First-principles data

rutile TiO$_2$ with 2 Ti replaced by Lu and 1 oxygen vacancy in a supercell of 16 formula units (energetically preferred among sampled configurations, mechanically free, P1 structure) was studied in PBEsol (remark: not checked against measurements; the rutile cell can't hold a distortion that may lower it; 4f levels left out), where its calculated bandgap energy equals 2.12 eV.
wurtzite AlN containing 41.7 at.% scandium relative to total cations ((0001) thin film under -3% biaxial strain, one quasirandom Al$_{28}$Sc$_{20}$N$_{48}$ supercell) was studied in HSE06 on r2SCAN+rVV10 geometries (remark: this method missed its lab check), where its calculated bandgap energy (counting any defect levels) equals 4.72 eV.
Within r2SCAN, La,Ce-codoped m-ZrO$_2$ (P21/c), 12.5% La and 6.25% Ce per cation site, compensating V_O on 3.12% of O sites (fully relaxed Zr$_{26}$La$_4$Ce$_2$O$_{62}$ supercell, one special quasi-random structure) (remark: not checked against measurements) is found to have a calculated bandgap energy (counting any defect levels) of 2.23 eV.
Within LDA, monoclinic P21/c Hf$_{0.5}$Zr$_{0.5}$O$_2$ with 3.12% cation-site Mg doping and 1.56% of O sites vacant for charge compensation (epitaxial constraint: polar phase (001), biaxial strain +3%, orientation of lowest energy for this phase, 1 SQS, Zr$_{16}$Hf$_{15}$MgO$_{63}$) (remark: not checked against measurements) is found to have a calculated bandgap energy (counting any defect levels) of 3.72 eV.
ZrO$_2$:Ce (Pca2₁, Ce on 6.25% of cation sites) ((001) thin film under +1% biaxial strain, one quasirandom Zr$_{30}$Ce$_2$O$_{64}$ supercell) was studied in HSE06 on r2SCAN+rVV10 geometries (remark: not checked against measurements), where its calculated bandgap energy (counting any defect levels) equals 3.91 eV.
Within HSE06 on r2SCAN+rVV10 geometries, vacancy-compensated Y-doped Pca2₁ Hf$_{0.5}$Zr$_{0.5}$O$_2$, Y on 6.25% of cation sites and vacancies on 1.56% of O sites ((111) film with ε$_{xx}$ = ε$_{yy}$ = -2% in the film plane, one Hf$_{15}$Zr$_{15}$Y$_2$O$_{63}$ SQS supercell, all polar units switched together via the tetragonal phase) is found to have a calculated bandgap energy (at the transition state) of 5.26 eV.
Within r2SCAN+rVV10, Al,Ga-codoped m-Hf$_{0.5}$Zr$_{0.5}$O$_2$ (P21/c), 6.25% Al and 6.25% Ga per cation site, compensating V_O on 3.12% of O sites (fully relaxed Hf$_{14}$Zr$_{14}$Al$_2$Ga$_2$O$_{62}$ supercell, one special quasi-random structure) (remark: not checked against measurements) is found to have a calculated bandgap energy (counting any defect levels) of 4.18 eV.
Within r2SCAN, wurtzite AlN containing 16.7 at.% indium relative to total cations ((0001) thin film under -2% biaxial strain, one quasirandom Al$_{40}$In$_8$N$_{48}$ supercell) (remark: the same calculation in HSE06 missed its lab check) is found to have a calculated bandgap energy (counting any defect levels) of 3.49 eV.
perovskite SrTiO3 with 4 Ba for Sr in 8 formula units (one quasi-random cell, (001) film at -2% biaxial strain, space group P42mc) was studied in DD-PBE0 on r2SCAN+rVV10 geometries (remark: not checked against measurements; for one orientation of the dopants), where its calculated bandgap energy equals 3.41 eV.
Within r2SCAN+rVV10, HfO$_2$:Ti (Pca2₁, Ti on 6.25% of cation sites) ((001) thin film under -2% biaxial strain, one quasirandom Hf$_{30}$Ti$_2$O$_{64}$ supercell) (remark: not checked against measurements) is found to have a calculated bandgap energy (counting any defect levels) of 3.41 eV.
Within HSE06, monoclinic P21/c ZrO$_2$ with 9.38% cation-site Cd doping and 4.69% of O sites vacant for charge compensation (fully relaxed Zr$_{29}$Cd$_3$O$_{61}$ supercell, one special quasi-random structure) (remark: not checked against measurements) is found to have a calculated bandgap energy (counting any defect levels) of 4.69 eV.
polar orthorhombic (Pca21) ZrO2 with Er on 6.25% of the cation sites and compensating vacancies on 1.56% of the O sites (stress-free, one quasi-random Zr30Er2O63 cell) was studied in HSE06 (remark: not checked against measurements; 4f levels left out), where its calculated bandgap energy (counting any defect levels) equals 4.91 eV.
Y,Nb-codoped polar orthorhombic Hf$_{0.5}$Zr$_{0.5}$O$_2$ (Pca2₁) with 12.5% Y and 12.5% Nb on the cation sites (zero stress, one Hf$_{12}$Zr$_{12}$Y$_4$Nb$_4$O$_{64}$ SQS supercell, best unconstrained minimum-energy path found for switching 32 f.u.) was studied in HSE06 on r2SCAN+rVV10 geometries, where its calculated bandgap energy (at the transition state) equals 4.77 eV.
Within r2SCAN, monoclinic P21/c ZrO$_2$ with 6.25% cation-site Li doping and 4.69% of O sites vacant for charge compensation (fully relaxed Zr$_{30}$Li$_2$O$_{61}$ supercell, one special quasi-random structure) (remark: not checked against measurements) is found to have a calculated bandgap energy (counting any defect levels) of 4.11 eV.
Ge-doped BaTiO$_3$ perovskite (1 Ge replacing Ti per 8 f.u.) (unstressed R3m structure) was studied in r2SCAN+rVV10 (remark: not checked against measurements), where its calculated bandgap energy equals 2.68 eV.
Within r2SCAN, monoclinic P21/c HfO$_2$ with 3.12% cation-site Ca doping and 1.56% of O sites vacant for charge compensation (fully relaxed Hf$_{31}$CaO$_{63}$ supercell, one special quasi-random structure) (remark: not checked against measurements) is found to have a calculated bandgap energy (counting any defect levels) of 4.35 eV.